compound; case; theory; remark; segregation energy relative to the same defect in bulk Si (negative = favorable) [eV]
diffusion of the B interstitial or interstitialcy along the Σ19 (331)[1-10] symmetric tilt grain boundary in diamond-cubic Si; charge 0; DFT (r2SCAN); not checked against measurements; -1.02